r²SCAN gives Al1 O4 V1 [C2/m, no. 12] a main Raman peak position of 981 cm-1, a percentage contribution of the strongest mode to the total integrated Raman intensity of 23, a Raman efficiency of the strongest peak of 1200 ×10⁻⁹ per cm per sr, a differential Raman cross section per unit volume summed over all lines of 5400 ×10⁻⁹ per cm per sr and a directionally averaged high-frequency permittivity of 4.71.
r2SCAN+rVV10 and r2SCAN gives Ag3 Ga1 In2 Se6 [C2, no. 5] (remark: signs depend on the cell's orientation) a piezoelectric constant d14 of 0.9 pC/N, a piezoelectric constant d16 of -19.7 pC/N, a piezoelectric constant d21 of -3.1 pC/N, a piezoelectric constant d22 of 0.1 pC/N, a piezoelectric constant d23 of 3.0 pC/N and a piezoelectric constant d25 of 2.1 pC/N.